First-principles data

crystal  space group  system  method  remark  ΔE relative to the Pmm2 configuration [meV per atom]
tetragonal In2PSb  P-4m2, #115  P-4m2 chemical order, 67% hetero-pairs  DFT (LDA)  doubtful: it includes the strain energy of another functional's geometry  3.732
orthorhombic Sn3GeO8  Pmmm, #47  -  DFT-PBEsol  doubtful: it includes the strain energy of another functional's geometry  11.73
double perovskite ScBa2TaO6  -  P4/mmm chemical order, 100% hetero-pairs  DFT-PBEsol  -  -57.97
orthorhombic BaSrTi2O6  Amm2, #38  -  rigid-ion Morse (force field)  doubtful  2.656
orthorhombic GaAlPBi  Ima2, #46  -  DFT (LDA)  doubtful: it includes the strain energy of another functional's geometry  11.19
monoclinic Al4PAs2Sb  Pm, #6  -  PBE0  doubtful: it includes the strain energy of another functional's geometry  5.327
monoclinic W2S3Se  P2/m, #10  -  PBE+rVV10L  doubtful: it includes the strain energy of another functional's geometry  -1.387
Pb2ZrGeO6  I4mm  Amm2 order with 100% unlike pairs  LAK  doubtful: it includes the strain energy of another functional's geometry  -7.522